Task: estimate the r2SCAN+rVV10 result for Ta2Te3 (space group C2/m).
Answer: exfoliation energy 21.5 meV/Å², exfoliation energy 78 meV/atom, layer states at Fermi level 0.42 per eV per atom, layer work function 4.79 eV and layer thickness between outermost nuclei 4.89 Å

Q: What does r2SCAN+U+rVV10 give for MnI2 (space group P-3m1)?
A: The exfoliation energy is 13.0 meV/Å², the exfoliation energy is 64 meV/atom and the layer ionisation energy is 6.16 eV.

Q: What does r2SCAN+rVV10 give for NbTi3S8 (space group R-3m)?
A: The exfoliation energy is 20.1 meV/Å², the exfoliation energy is 67 meV/atom, the exfoliation energy from a better stacking is 22.8 meV/Å², the layer states at Fermi level is 0.46 per eV per atom and the layer work function is 5.71 eV.

Task: estimate the r2SCAN+rVV10 result for Al2Si4O10(O2) (space group P-1).
Answer: exfoliation energy 15.7 meV/Å², exfoliation energy 21 meV/atom, layer ionisation energy 7.49 eV and layer electron affinity 3.60 eV

Task: estimate the r2SCAN+rVV10 result for C2H5IN6PbS (space group P21/c).
Answer: exfoliation energy 24.2 meV/Å², exfoliation energy 34 meV/atom, layer ionisation energy 5.28 eV and layer electron affinity 1.95 eV

Task: estimate the r2SCAN+rVV10 result for Ni2IrTe6 (space group P-31m).
Answer: exfoliation energy 33.9 meV/Å², exfoliation energy 149 meV/atom, exfoliation energy from a better stacking 34.8 meV/Å², layer states at Fermi level 0.22 per eV per atom and layer work function 4.94 eV

Q: What does r2SCAN+rVV10 give for InCl3 (space group C2/m)?
A: The exfoliation energy is 11.0 meV/Å², the exfoliation energy is 49 meV/atom, the layer ionisation energy is 8.54 eV and the layer electron affinity is 3.91 eV.

Q: What does r2SCAN+rVV10 give for AlS2H (space group Cmc21)?
A: The exfoliation energy is 13.0 meV/Å², the exfoliation energy is 27 meV/atom, the exfoliation energy from a better stacking is 18.7 meV/Å², the layer ionisation energy is 5.64 eV and the layer electron affinity is 3.25 eV.

Task: estimate the r2SCAN+U+rVV10 result for NiBrCl (space group Pmn21).
Answer: exfoliation energy 14.0 meV/Å², exfoliation energy 51 meV/atom, layer ionisation energy 7.14 eV and layer electron affinity 4.48 eV

Q: What does r2SCAN+rVV10 give for BiInS2 (space group P3m1)?
A: The exfoliation energy is 52.4 meV/Å², the exfoliation energy is 156 meV/atom, the exfoliation energy without relaxing the layer is 64.8 meV/Å², the exfoliation energy from a better stacking is 58.0 meV/Å² and the layer states at Fermi level is 0.14 per eV per atom.

Q: What does r2SCAN+rVV10 give for SrSb2F12 (space group P-1)?
A: The exfoliation energy is 17.6 meV/Å², the exfoliation energy is 27 meV/atom and the layer ionisation energy is 11.22 eV.

Task: estimate the r2SCAN+rVV10 result for PtGeF6 (space group C2/m).
Answer: exfoliation energy 16.9 meV/Å², exfoliation energy 51 meV/atom, layer ionisation energy 7.86 eV and layer electron affinity 5.66 eV

Task: estimate the r2SCAN+rVV10 result for NbHfTe4 (space group C2/m).
Answer: exfoliation energy 22.8 meV/Å², exfoliation energy 96 meV/atom, exfoliation energy from a better stacking 23.0 meV/Å², layer states at Fermi level 0.46 per eV per atom and layer work function 4.83 eV

Q: What does r2SCAN+rVV10 give for SnP2S6 (space group R3)?
A: The exfoliation energy is 15.9 meV/Å², the exfoliation energy is 55 meV/atom and the layer ionisation energy is 6.52 eV.

Q: What does r2SCAN+rVV10 give for Pt2GeO6 (space group C2/m)?
A: The exfoliation energy is 24.9 meV/Å², the exfoliation energy is 66 meV/atom and the layer ionisation energy is 7.59 eV.

Task: estimate the r2SCAN+rVV10 result for PtBa2 (space group P-3m1).
Answer: exfoliation energy 32.5 meV/Å², exfoliation energy 193 meV/atom, layer states at Fermi level 0.88 per eV per atom, layer work function 2.56 eV and layer net moment 0.21 μB per formula unit

Task: estimate the r2SCAN+rVV10 result for PdTe4 (space group Pmna).
Answer: exfoliation energy 27.7 meV/Å², exfoliation energy 111 meV/atom, exfoliation energy from a better stacking 28.0 meV/Å², layer states at Fermi level 0.66 per eV per atom and layer work function 5.01 eV

Q: What does r2SCAN+rVV10 give for SrCaPdAl (space group R3m)?
A: The exfoliation energy is 43.1 meV/Å², the exfoliation energy is 175 meV/atom, the exfoliation energy from a better stacking is 43.6 meV/Å², the layer states at Fermi level is 0.82 per eV per atom and the layer step in vacuum level is 0.24 eV.

Task: estimate the r2SCAN+rVV10 result for InS (space group R-3m).
Answer: exfoliation energy 15.7 meV/Å², exfoliation energy 51 meV/atom, layer ionisation energy 6.65 eV and layer electron affinity 4.43 eV

Q: What does r2SCAN+rVV10 give for Hg2BrF (space group Cm)?
A: The exfoliation energy is 22.2 meV/Å², the exfoliation energy is 130 meV/atom and the layer step in vacuum level is 0.31 eV.

Q: What does r2SCAN+rVV10 give for Zr3Hf2P2Te4 (space group R-3m)?
A: The exfoliation energy is 22.8 meV/Å², the exfoliation energy is 26 meV/atom, the layer states at Fermi level is 0.24 per eV per atom, the layer band overlap is 0.65 eV and the layer work function is 5.19 eV.

Q: What does r2SCAN+rVV10 give for Ge2SiAs3 (space group C2/m)?
A: The exfoliation energy is 18.0 meV/Å², the exfoliation energy is 61 meV/atom, the layer ionisation energy is 5.58 eV and the layer electron affinity is 3.73 eV.

Q: What does r2SCAN+rVV10 give for V2PdTe6 (space group C2/m)?
A: The exfoliation energy is 24.5 meV/Å², the exfoliation energy is 105 meV/atom, the exfoliation energy without relaxing the layer is 30.3 meV/Å², the layer states at Fermi level is 0.42 per eV per atom and the layer work function is 5.05 eV.

Q: What does r2SCAN+rVV10 give for Pd2SrBa3 (space group C2/m)?
A: The exfoliation energy is 35.0 meV/Å², the exfoliation energy is 208 meV/atom, the layer states at Fermi level is 0.87 per eV per atom, the layer work function is 2.38 eV and the layer net moment is 0.36 μB per formula unit.